DFT results

SrZnPtO4 [P2/m] by DFT-r2SCAN => average distance from Zn to its 6 nearest neighbors 2.142 Å, average distance from Sr to its 6 nearest neighbors 2.500 Å